| Crystal | System | Theory | Remark | Result |
|---|---|---|---|---|
| a Si dangling bond (backed by two O and one Si) near the interface of SiO2 on Si(001) (model 2) | 0.9 Å into the amorphous SiO2 from interface 1, total charge 0, reaction: Si• + HF → Si-F + H | r²SCAN+rVV10 | one path at one site in one model; a route with other bond changes is lower; the released atom ends up bonded, not free; an end point may not be fully relaxed; more than one step, with one saddle converged; not checked against measurements | forward reaction barrier 0.94 eV |
| O vacancy near the interface of SiO2 on the (0001) and (000-1) faces of 4H-SiC | 5.2 Å into the amorphous SiO2 from interface 1, the Si face, (0001), of 4H-SiC against SiO2, total charge 0, reaction: Si-Si + HF → Si-F + H-Si | HISS | one path at one site in one model; not checked against measurements | forward reaction barrier 1.63 eV; reverse reaction barrier 4.27 eV; ΔE_rxn -2.64 eV |